Computed values

According to r2SCAN+rVV10, a loss peak (mostly the O-H stretch of OH bonded to Ru and Si) in the infrared difference spectrum (after less before, reacting groups only, field normal to the surface, 20 cm-1 line width) of the step O-Ru(EtCp)* + N2H4 → O-Ru(NHNH2)* + EtCpH (earlier: Ru(EtCp)(dmpd) binds at O-H and loses dmpd as Hdmpd; dmpd = 2,4-dimethylpentadienyl) on hydroxylated α-cristobalite SiO<sub>2</sub>(101) (single silanols, 4.9 OH/nm²) (slab model with a cell area of 1.6 nm²) (remark: not checked against measurements; the product may have lower forms) has a magnitude of the negative IR difference peak per cell, as the intensity of one line of equal height of 7.6 km/mol.